Formula; System; Theory; Remark; Result
aqueous conversion of [Ga(NH3)3(OH)(H2O)2]²⁺ (octahedral, singlet) to [Ga(NH3)3(OH)(H2O)]²⁺ (trigonal bipyramidal, singlet); reaction balanced with liquid water; ωB97M-V/SMD//B3LYP-D4 with no outer waters; not checked against measurements; standard Gibbs energy difference (products − reactants) at 25 °C -1.1 kJ mol⁻¹
Si(100)-(2×1) with H-Si-Si-H surface dimers (one H per dimer atom); reaction Si-H* + Ru(EtCp)(dmpd) → Si-Ru(EtCp)* + Hdmpd (Ru(EtCp)(dmpd) = (2,4-dimethylpentadienyl)(ethylcyclopentadienyl)ruthenium), A = 1.18 nm², P = 10 Pa; transition-state theory on rev-vdW-DF2//r2SCAN+rVV10; not checked against measurements; "E_a for desorption of the gaseous product (Arrhenius, 250 °C) 1.52 eV; common logarithm of k_des in s⁻¹ for the volatile product at 250 °C 5.2"
low-density amorphous InGaZnO4 (5.24 g/cm³); "In atom (bonded to 6 O; to 5 O without the defect; 2.53 Å from the defect) at interstitial H (charge -1; as a hydroxyl; nearest metals In at 2.4 Å, In at 2.5 Å, Zn at 2.6 Å, Zn at 2.8 Å and Ga at 3.1 Å)"; DFT (r2SCAN); "such values missed their lab check, which had only other elements; a learned potential made the glass; metals trap two of the electrons, and in HSE06 such forms are almost never as stable as charge +1; includes a lasting rearrangement of the glass"; "¹¹⁵In C_Q -197 MHz; quadrupole asymmetry parameter η 0.62"
the reaction SiCl3CH2CHCH2* → SiCl2CH2CHCH2* + Cl* on Si-terminated MnP-type RhSi(011) (axes b < a < c); -; optB88-vdW//rev-vdW-DF2; not checked against measurements; reaction energy with each species adsorbed separately -1.14 eV
freestanding (001)-oriented Hf0.5Zr0.5O2 thin film 3 cation layers thick, cut from the ferroelectric orthorhombic Pca2_1 phase; polarization along the c axis, alternating Hf/Zr layers, per 26 Å² surface cell: 2 adsorbed H2O per side, 1 H⁺ moved from the positive to the negative side; r2SCAN+rVV10; not checked against measurements; "film-center polar displacement along the bulk polar direction divided by the bulk polar displacement 106 %; magnitude of the lateral cation–anion polar displacement at the film's mid-thickness 0.036 Å; out-of-plane cation displacement relative to the anions at the slab centre (towards the positive face) 0.306 Å"
bcc Mo(110) / P63/mmc Al3Ir(11-20) junction; listed bottom to top, 9:1 surface-cell match, strain ≤ 2.8%, close-packed rows parallel; PBEsol + Landauer transport; "the same calculation in r2SCAN missed its lab check on sharp joins of pure metals; an idealized interface"; "specific resistance (resistance × area) 4.97 fΩ m²; average electron reflection coefficient, incident from the bottom Mo 88.6 %; R̄ for electrons incident from the upper Al3Ir 53.6 %; Landauer conductance per unit area 0.1431 ×10¹⁵ S/m²"
loss of one F atom from adsorbed MoF5 to the Mo(110) surface, leaving MoF4* and F*, at a boron precoverage of 23.2 atoms per nm²; simulation cell of 1.12 nm² in the surface plane; harmonic transition-state theory on RPBE//rev-vdW-DF2; "an adsorbed state may be short-lived; a ligand has nearly left the adsorbed molecule; the saddle has no imaginary mode on a rigid slab"; log₁₀(k_−1/s⁻¹), reverse step, per site with θ = 1 for each reacting adsorbate, T = 300 °C 0.0
bond scission of adsorbed AlHCl that gives AlCl* and H* on iridium (111); -; rev-vdW-DF2; "this method puts whole depositions too far uphill; a bond is so stretched that an adsorbate may be little more than its pieces"; reaction energy with each species adsorbed separately 0.08 eV
perovskite-type SrTiO3 co-doped on the Ti sublattice with 1 Al and 1 Nb per 8 formula units; stress-free Pm cell, most stable ordering found, pseudocubic frame with a ≤ b ≤ c, single-domain state at 0 K, strain held fixed; r2SCAN+rVV10 with PBEsol's Born charges and ε∞; "this method missed its lab check; functionals disagree over twofold along one direction; the cell is polar, so this may be a frozen ferroelectric's response; omits the quantum motion that keeps real SrTiO3 non-polar"; "⟨ε_s⟩ 185; static dielectric constant along a 113; static dielectric tensor component ε_bb 114; ε_c(0) 327"
otherwise Cl-covered Si(001)-2×1; reaction H* + H* → H2(g) (recombinative desorption) at the two atoms of one dimer (Ge-H and Ge-H), 2.36 nm² cell; transition-state theory on RPBE//r2SCAN+rVV10; r2SCAN+rVV10 missed its lab check on barriers; "log10 of the rate coefficient for crossing the barrier, in s⁻¹, at 400 °C -1.3; log10 of the rate coefficient for crossing the barrier, in s⁻¹, at 600 °C 2.1; log10 of the rate coefficient for crossing the barrier, in s⁻¹, at 800 °C 4.3; log10 of the rate coefficient for crossing the barrier, in s⁻¹, at 1000 °C 5.8"
Cu in place of one Si atom in the top plane of the Mo/Si-terminated tetragonal MoSi2(110) surface; -; rev-vdW-DF2; "this method missed its lab check on pure metals; reference state: run without spin, though it may be magnetic"; impurity segregation energy, E(this site) − E(same site type 4.5 Å deep) -1.23 eV
gas-phase dissociation Ta(NtBu)Cl → TaCl + NtBu; -; r2SCAN-D4//ωB97X-D3(BJ); "not checked against measurements; includes a large, rough spin-orbit shift; a ground state's spin is unsure"; BDE(0 K) 6.10 eV
the reaction Ni(acac)2(g) + 4 SiH3Cl(g) → NiSi2(s) + 2 SiCl2(g) + 3 C2H2(g) + 4 CO(g) + 10 H2(g); acac: acetylacetonate; RPBE//rev-vdW-DF2; this method missed its lab check, putting depositions too far uphill; "ΔE_rxn (electronic) 13.24 eV; free energy of reaction, ΔG_r, at 200 °C and a partial pressure of 1 bar for each gas 2.32 eV; free energy of reaction, ΔG_r, at 300 °C and a partial pressure of 1 bar for each gas 0.40 eV; free energy of reaction, ΔG_r, at 400 °C and a partial pressure of 1 bar for each gas -1.53 eV"
4H-SiC(0001), with one OH on each top Si atom; etch step (*C)3Si(OH) + HF(g) + H2O(g) → (*C)2SiF(OH) + *CH + H2O(g) (HF breaking the Si-C back bond, with H2O as the proton's relay), 0.98 nm² cell; RPBE//r2SCAN+rVV10; "not checked against measurements; a better way to the gas may need less; on the hexagonally stacked one of this polytype's two terraces"; energy required to desorb the volatile reaction product 0.06 eV
HfCp(NMe2)3 adsorbed on β-Si3N4(0001) with 6.0 F and 6.0 NH per nm²; 0.67 intact molecules per nm²; HSE06-D3//r2SCAN+rVV10; not checked against measurements; adsorption energy E_ads (negative = exothermic) -0.76 eV
hydroxylated cubic bixbyite In2O3(111) (3.4 bridging OH/nm²); "N atom (in C6H6N; bonded to H and C, and to In of the surface) of the adsorbed product of the step OH* + aniline → NHPh* + H2O, coverage = 0.56/nm2"; r2SCAN ΔSCF on r2SCAN+rVV10 geometries; the product may have lower forms; N 1s BE (vs. E_vac of the adsorbate-free surface, one-point calibration to experiment) 401.86 eV